Cs4AgI3 (space group Cmmm), at 8 GPa by DFT (r2SCAN) -> ρ 5.540 g cm⁻³, average nearest-neighbor distance 3.389 Å, min. Ag–1NN distance 3.307 Å, distance from silver to the furthest atom in its first coordination sphere 3.416 Å, change in cell volume -34.46 %
MnHf$_2$N (space group #63) by DFT (r2SCAN) -> ρ 11.52 g cm⁻³, average nearest-neighbor distance 2.328 Å, a-axis length 3.148 Å, lattice parameter b 17.22 Å, c 4.531 Å, average of the 2 shortest interatomic distances from the Mn site 2.640 Å